Simulation summary

Calculations on BeZnSe2 in I-42d, No. 122 with r2SCAN meta-GGA yield a mass per unit volume of 4.880 g/cm^3, a mean nearest-neighbor separation of 2.296 angstrom, an a of 5.434 angstrom, a c of 10.71 angstrom and a mean bond length at the Zn site for 4-fold coordination of 2.444 angstrom. With vdW-DF-cx, we obtain for VSTe in R-3m (remark: doubtful: it includes the strain energy of another functional's geometry) a ΔHf of -0.75 eV/atom. Calculations on CoPtSe4 in P2/m, No. 10 with rVV10 yield a density of states N(E) averaged over approximately EF ± 0.2 eV of 0.381 states/eV per atom, a Voigt–Reuss–Hill shear modulus of 30.44 GPa, a Young's modulus (Voigt–Reuss–Hill average) of 78.56 GPa and a VRH Poisson's ratio of 0.290. With r2SCAN+rVV10, we obtain for HfZrTiTe3S3 in P1, No. 1 a density of states N(E) averaged over approximately EF ± 0.4 eV of 0.211 states/eV per atom. Calculations on YPdAu4 in F-43m, No. 216 with PET-MAD-S 1.6 (machine-learned potential) yield a ΔHf of -0.47 eV/atom. Calculations on Sc4Au6LiCu in I4mm, No. 107 with SCAN yield a density of states N(E) averaged over approximately EF ± 0.4 eV of 0.334 states/eV per atom. With HSE06 hybrid DFT, we obtain for TiZrZn2 in P4/mmm, No. 123 (remark: without LO-TO splitting) a highest-frequency Γ mode without LO–TO splitting of 240 1/cm. With r2SCAN+rVV10, we obtain for In2Ga2S3Se in R3m, No. 160 (remark: doubtful: it includes the strain energy of another functional's geometry) a ΔHf of -0.72 eV/atom. With MS1, we obtain for CuAuZnGeTe4 in I-4, No. 82 a density of states N(E) averaged over approximately EF ± 0.2 eV of 0.084 states/eV per atom. As measured, unstrained SiC (4H, P63mc) has a refractive index of 2.64 (at 600 nm). With HSE06+BSE, we obtain for 4H-silicon carbide (+1% (10-10) biaxial strain) an index of refraction at 589 nm (excitons included) of 2.707. With GGA-PBEsol, we obtain for VRuAgZn in F-43m, No. 216 (at the lattice parameters of VRuRhZn) a total magnetic moment per atom of 0.20 Bohr magnetons per atom. With r2SCAN meta-GGA, we obtain for Sc2YAl2N5 in R3m, No. 160 a ΔHf of -1.68 eV/atom.